Computed values

According to r2SCAN, K2Hf(BO3)2 (#147) has a cell volume per atom of 13.8 Å^3/atom.
At the r²SCAN, from the optical spectrum level, Pd8Pt11Zn5 (#123) shows an intraband plasma energy ħω_p of 3.59 eV.
According to r²SCAN+D4, Cd2SCl2 (#119) has a ρ of 4.05 g/cm^3 and an E_hull (compound itself excluded from the hull) of 65 meV per atom.
According to r2SCAN, AcPtH2 (P-6m2) has a formation enthalpy of -0.58 eV/atom.
At the r²SCAN+rVV10 level, HfGeTe4 (#36) shows a hole effective mass in the heaviest direction of 0.88 mₑ, a splitting between the top two valence bands at the VBM of 0.30 eV, a minimum interband spacing to the next-higher band over near-edge electron states of 0.00 eV, a minimum energy spacing between the highest and second-highest valence bands near the band edge of 0.20 eV, a splitting between the spin-up and spin-down conduction band minima of 0.00 eV and an abs(Ev↑ − Ev↓) of 0.00 eV.
At the HSE06 level, RbHS (#129) shows a computed bandgap of 4.03 eV.
According to r2SCAN, Ca3Mg4Si4 (#71) has a plasmonic quality factor −ε1/ε2 at 300 nm of 0.67, a reflectivity at 300 nm of 61 %, a luminous transmittance in daylight (10 nm film) of 15 % and a 300 nm reflectivity contrast between light polarizations of 7 points.
At the DD-r²SCANH with spin-orbit coupling level, LaLuF6 (#174) shows a DD-r²SCANH direct–fundamental gap difference Eg,dir − Eg of 0.09 eV.
At the r2SCAN level, Tl2MoSe4 (#121) shows a ρ of 5.73 g/cm^3, an E_hull (compound itself excluded from the hull) of 59 meV per atom and an energy of cohesion of 3.32 eV/atom.
At the r2SCAN level, Li2CdGeO4 (#31) shows a hole effective mass in the heaviest direction of 13.52 mₑ, a splitting between the top two valence bands at the VBM of 0.00 eV, a minimum interband spacing to the next-higher band over near-edge electron states of 2.66 eV and a minimum energy spacing between the highest and second-highest valence bands near the band edge of 0.00 eV.
At the r²SCAN+rVV10, for the best-conducting or the mean polarisation level, NaLi3N (R3m) shows a threshold energy for interband transitions to give ε″ = 1 (most conductive or averaged polarisation) of 1.68 eV and a lowest plasmon energy (best-conducting or mean polarization) of 1.33 eV.
At the r²SCAN+rVV10 level, CsNbO2F2 (#38) shows a cell volume per atom of 16.9 Å^3/atom.
At the r²SCAN+rVV10 level, Tl2WO4 (#164) shows a ρ of 8.11 g/cm^3, an E_hull (compound itself excluded from the hull) of 12 meV per atom and an energy of cohesion of 5.25 eV/atom. As measured, Tl2WO4 (hexagonal) has a density of 7.854 g/cm³.
At the r²SCAN+rVV10 level, KAuSe (#67) shows a computed bandgap of 2.40 eV.
At the r²SCAN+D4 level, LaGaGeI (#166) (temperature: 300) shows a four-phonon (4ph) share of scattering among the phonons responsible for heat transport at room temperature from the Peierls–Boltzmann equation in r2SCAN of 7 % and a phonon mean free path at which the normalized cumulative κL reaches 0.5 (BTE with r2SCAN, T = 300 K) of 44.4 nm.
At the r²SCAN, of the electrons alone, at long wavelengths level, scheelite-type CsTcO4 (I41/a) shows a refractive index of 1.614 and a n_max − n_min of 0.001.